Simulation summary

Crystal  Space group  Method  Largest lasting moment of a d shell in the paramagnet [μB]  Largest instantaneous moment of a d shell [μB]  Mass enhancement of the quasiparticles
Ti2GeN  P63/mmc  PBEsol+DMFT  0.101  1.560  1.174